First-principles data

At the HSE06 hybrid DFT level, Ba4PI4Br in No. 12 (remark: doubtful: it includes the strain energy of another functional's geometry) shows an enthalpy of mixing ΔH_mix from the C2/m end members Ba4PI5 and Ba4PBr5 of 11.01 meV atom⁻¹.